First-principles data

- alpha-quartz GeO2 [P3121], interstitial Ti: r²SCAN with HSE06 band edges (remark: a lower state may be missing; an unsure finite-size correction) zero-phonon transition energy for electron capture by the q = +4 defect 3.79 eV, E_rel (e⁻ capture at q = +4) 0.85 eV, average phonon energy for electron capture in charge state +4 69 meV, Huang–Rhys factor S (lower bound, electron capture, q = +4) 12.3, classical energy barrier to non-radiative electron capture by the defect in charge state +4 2.52 eV, 300 K emission peak width (FWHM) for capture of a CBM electron by the +4 charge state 0.61 eV
- Σ3 (110) twist grain boundary in bcc Nb: r²SCAN + Landauer transport (remark: this method missed its lab check) RA 0.473 fΩ m², mean electron reflectivity 47.0 %, Landauer G/A 0.9924 ×10¹⁵ S/m²
- CCC* dissociation into C2* and C* on the Si-terminated Mo3Si(110) surface: optB88-vdW//rev-vdW-DF2 (remark: not checked against measurements) ΔE_r (each adsorbed species calculated separately) 0.37 eV
- GeHF2 + Cl⁺ + 2e⁻ channel in the electron ionization of gas-phase GeHF2Cl: r²SCAN-D4//ωB97X-D3(BJ) (remark: not checked against measurements) thermodynamic threshold energy at 0 K 17.08 eV
- reaction Ru(acac)2* → Ru(CH3C(O)CC(CH3)O)(acac)* + H* on Ru/Si-terminated CsCl-type RuSi(110), acac: acetylacetonate: harmonic transition-state theory on optB88-vdW//rev-vdW-DF2 (remark: the same calculation in rev-vdW-DF2 missed its lab check on barriers) log₁₀ of the forward rate constant k_f (s⁻¹) at 200 °C -9.0, log₁₀ of the forward rate constant k_f (s⁻¹) at 300 °C -5.2, log₁₀ of the forward rate constant k_f (s⁻¹) at 400 °C -2.5, log10 of the site-normalized backward rate constant in s⁻¹ at unit coverages, 300 °C -3.2
- monoclinic HfO2, fluorine–titanium defect pair (F_O–Ti_Hf), lowest-energy configuration for each charge state: r2SCAN (remark: not checked against measurements) lowest eigenvalue of the elastic dipole tensor in charge state +1, with the Fermi level at the VBM (positive for lattice expansion) -11.2 eV, elastic dipole tensor, middle principal component, q = +1, E_F at VBM, positive if the defect expands the lattice -5.0 eV, maximum eigenvalue of the elastic dipole tensor P_ij for q = +1 and E_F = E_VBM (positive = expansive) -3.5 eV
- β-Si3N4 [P63/m], Cr on Si's site, charge -2, spin 2, about Cs symmetry, nucleus: N with 2 Si at 1.66 Å and 1 Cr at 1.96 Å, 1.96 Å from the atom with the most spin: HSE06 ¹⁴N isotropic hyperfine coupling constant -3.14 MHz, ¹⁴N anisotropic hyperfine constant b (A∥ = a + 2b) 0.40 MHz, atomic spin population (Voronoi partitioning) 0.061 electrons, integrated s spin density inside the atomic PAW sphere -0.004 electrons, integrated p spin density inside the atomic PAW sphere -0.001 electrons
- gas-phase dissociation RuEt(CO)2 → RuEt(CO) + CO: B2GP-PLYP-D3(BJ)//ωB97X-D3(BJ) (remark: not checked against measurements) energy required to break the bond at T = 0 K 1.96 eV
- single V atom on freestanding 1T-PtSe2 monolayer with two Se vacancies at nearest sites on opposite faces: rev-vdW-DF2 on r²SCAN+rVV10 geometries (remark: the same calculation in r2SCAN+rVV10 missed its lab check; a lower state that displaces an atom of the sheet isn't counted) binding energy at the global-minimum site with respect to the free atom, positive if bound 5.32 eV, most favourable site energy, adatom on the perfect sheet taken as zero -2.24 eV
- orthorhombic Pca2_1 HfO2 doped with Sn on 3.12% of the cation sites, with uncompensated vacancies on 3.12% of the O sites, fully relaxed (zero stress), one Hf31SnO62 SQS realization, single ferroelectric domain, Voigt axes 1 ∥ long lattice vector and 3 ∥ P counted from fluorite: LDA (remark: not checked against measurements) stiffness tensor element c11 402 GPa, stiffness tensor element c22 388 GPa, stiffness tensor element c33 387 GPa, stiffness tensor element c23 131 GPa, stiffness tensor element c13 127 GPa, stiffness tensor element c12 157 GPa
- CCCH2O adsorbed on Cu(111): optB88-vdW//rev-vdW-DF2 (remark: the same calculation in rev-vdW-DF2 missed its lab check) formation energy (gas-phase references: CH4, H2O, H2) 5.40 eV
- one Al atom on free-standing monolayer h-BN with a 21.8° tilt boundary of pentagons and heptagons, with B-B bonds, where it lands from above: r²SCAN+rVV10 Bader partial charge of aluminum 0.69 e, Hirshfeld magnetic moment of Al 0.30 μ_B, net spin magnetization 1 μ_B, nearest-neighbor Al–N distance 2.38 angstrom, nearest-neighbor Al–B distance 2.43 angstrom
- α-cristobalite SiO2(101) slab terminated by 4.9 single Si–OH groups per nm² of surface, etch step (*O)Si(OH)3 + H2O(g) → *OH + Si(OH)4(g) (H2O breaking the last Si-O back bond, with a neighbouring group of the surface as the proton's relay; once the site has reacted with 2 H2O), A_cell = 1.63 nm²: transition-state theory on HSE06-D3(BJ)//r²SCAN+rVV10 with a ωB97M-V cluster correction (remark: r2SCAN+rVV10 missed its lab check on barriers) decadic logarithm of the barrier-crossing frequency per vacant site in s⁻¹ from the gas at 1 Torr and 25 °C -16.7, decadic logarithm of the barrier-crossing frequency per vacant site in s⁻¹ from the gas at 1 Torr and 250 °C -9.3, decadic logarithm of the barrier-crossing frequency per vacant site in s⁻¹ from the gas at 1 Torr and 600 °C -5.2, log10 of the rate constant in s⁻¹ for reaction from the adsorbed state at 25 °C -15.8, log10 of the rate constant in s⁻¹ for reaction from the adsorbed state at 250 °C -4.0, log10 of the rate constant in s⁻¹ for reaction from the adsorbed state at 600 °C 2.3
- amorphous In-Ga-O with In:Ga = 1:1, O atom (neighbours Ga at 1.84 Å (which has 4 O), Ga at 1.90 Å (5 O), In at 2.19 Å (4 O); 3.21 Å from the defect) at an O vacancy holding one H (charge 0; as H on metal; the missing O was bonded to 3 In; nearest metals In at 1.9 Å, In at 2.1 Å, Ga at 3.2 Å, In at 3.3 Å and In at 3.5 Å): HSE06 on r²SCAN geometries (remark: not checked against measurements; a learned potential made the glass; it may ionize in a larger cell; this form is never the stable one in HSE06) ¹⁷O isotropic hfcc -116 MHz, smallest-magnitude principal component of the oxygen-17 hyperfine interaction -102 MHz, intermediate-magnitude ¹⁷O A-tensor principal component -102 MHz, ¹⁷O hyperfine principal value (largest in magnitude) -144 MHz
- SiCl4 adsorbed on Si0.5Ge0.5(100)-(2×1), with one Cl on each dimer atom, coverage 0.82 per nm², intact: rev-vdW-DF2//r²SCAN+rVV10 (remark: not checked against measurements; one random arrangement of the alloy) E_slab+ads − E_slab − E_ads,free -0.26 eV
- rutile TiO2 with 2 Al for Ti and 1 O vacancy in 16 formula units, lowest arrangement found, (101) film strained 50% of the way to the lattice of RuO2, space group P1, the ideal rutile cell's axes, single domain at 0 K and fixed strain: PBEsol (remark: the same calculation in r2SCAN+rVV10 missed its lab check; the rutile cell can't hold a distortion that may lower it; for one orientation of the dopants; seems to include a switch that may be irreversible; the cell is polar, so this may be a frozen ferroelectric's response; undoped rutile TiO2 comes out much too soft) large-signal out-of-plane permittivity over ±1 MV/cm 229, out-of-plane induced polarization at 1 MV/cm (stiffer sense) 12.41 μC/cm², stored energy density at an out-of-plane field of 1 MV/cm in the stiffer direction 4.98 J/cm³
- extra Ru atom in amorphous SiO2 with one OH group per six Si, in charge state +2, E_F = (E_VBM + E_CBM)/2, averaged over the most favourable site per cell: r2SCAN (remark: not checked against measurements; the glass is a bond-switching model) formation energy with μ_Ru = E(bulk Ru) 5.62 eV, incorporation energy relative to an isolated Ru atom -0.65 eV
- ZrN [Fm-3m, no. 225], vacancy-assisted sodium migration, replacing zirconium, with a zirconium-site vacancy as its partner: PBEsol on r²SCAN geometries (remark: not checked against measurements) solute–vacancy binding enthalpy at 0 K (positive when the pair is bound) 0.01 eV
- the gas-phase silylation RhCl(CO)2 + SiH2Cl2 → Rh(SiHCl2)(CO)2 + HCl: r²SCAN-D4//ωB97X-D3(BJ) (remark: not checked against measurements) ΔH_rxn at 298 K 15.6 kJ/mol
- an adlayer of tmm on Al/Ru-terminated RuAl(110), 1.01 nm² cell, tmm: trimethylenemethane: rev-vdW-DF2 (remark: not checked against measurements; a forced packing, past saturation) mean reaction energy per adsorbate for forming the adlayer from CH4(g) and H2(g), at 4.9 nm⁻² 4.13 eV, mean reaction energy per adsorbate for forming the adlayer from CH4(g) and H2(g), at 5.9 nm⁻² 4.69 eV
- gaseous Rh(NMe2), name: (dimethylamido)rhodium: ωB97X-D3(BJ) Rh Hirshfeld charge 0.17 e, dimethylamido ligand charge (Hirshfeld) -0.17 e, Rh Hirshfeld spin population 1.61, Hirshfeld spin density on the NMe2 ligand 0.39
- bulk GaAs (F-43m) in which 3.7% of the gallium sites are occupied by zinc (impurity density 8.1×10²⁰ cm⁻³), periodically repeated neutral dopants, lattice constants fixed at the undoped r2SCAN values, no SOC: HSE06 on r²SCAN geometries (remark: this method missed its lab check) absorption-edge blueshift 0.428 eV, hole effective mass from the plasma frequency 0.406 m0, unscreened plasma energy ħω_p 1.66 eV
- RuO3(OH)(ads) → RuO3(ads) + OH(ads) on Ru(10-11): RPBE//rev-vdW-DF2 (remark: a bond is so stretched that an adsorbate may be little more than its pieces) forward activation barrier from the adsorbed reactant 0.39 eV
- random diamond-cubic Si0.167Ge0.833 alloy: r2SCAN a_0 5.635 angstrom, average Ge-Ge nearest-neighbor distance 2.454 angstrom, average germanium-silicon bond length 2.413 angstrom, average Si-Si nearest-neighbor distance 2.372 angstrom